Simulation summary

Formula  Symmetry  Case  Theory  Remark  Result
gallium antimonide-I  -  antimony monovacancy (V_Sb), charge +3, no free-carrier scattering  r2SCAN + T-matrix and Boltzmann transport  this method missed its lab check on dopants that give free carriers; the defect's scattering is probably a little low; a lower structure may have been missed; this charge state may not be the stable one  defect concentration nd that lowers κL by 10% at room temperature 1.4e+18 cm⁻³; defect concentration nd that lowers κL by 50% at room temperature 2.1e+19 cm⁻³
α-gallium oxide  R-3c  Cu_Ga defect, neutral, 2 unpaired electrons, averaged over directions  r2SCAN + T-matrix and Boltzmann transport  this method missed its lab check; leaves out scattering by the defect's spin or reorientation  defect concentration nd that lowers κL by 10% at room temperature 9.6e+20 cm⁻³
aluminum antimonide  F-43m  W_Al defect, charge +1, 2 unpaired electrons, no free-carrier scattering  r2SCAN + T-matrix and Boltzmann transport  this method missed its lab check on dopants that give free carriers; the defect's scattering is probably a little low; leaves out scattering by the defect's spin or reorientation  defect concentration nd that lowers κL by 10% at room temperature 3.4e+18 cm⁻³; defect concentration nd that lowers κL by 50% at room temperature 4.5e+19 cm⁻³